First-principles data

We ran scalar-relativistic r²SCAN on an isolated neutral F–Cs atom pair (lowest-lying state found, rV(r)/(Z_1Z_2) in atomic units) (remark: not checked against measurements) and found that its interatomic screening function at 1.1 Å separation is 0.00706, its interatomic screening function at 1.2 Å separation is 0.00454, its interatomic screening function at 1.3 Å separation is 0.00283, its interatomic screening function at 1.4 Å separation is 0.00164, its interatomic screening function at 1.5 Å separation is 0.000787 and its interatomic screening function at 1.6 Å separation is 0.000140. When an isolated pair of neutral Ga and Au atoms (lowest electronic state found, the interaction energy over the bare nuclei's repulsion) is calculated with scalar-relativistic r²SCAN (remark: not checked against measurements), the interatomic screening function at 0.8 Å separation is 0.0115, the interatomic screening function at 0.9 Å separation is 0.00792, the interatomic screening function at 1 Å separation is 0.00553, the interatomic screening function at 1.1 Å separation is 0.00385, the interatomic screening function at 1.2 Å separation is 0.00263 and the interatomic screening function at 1.3 Å separation is 0.00176.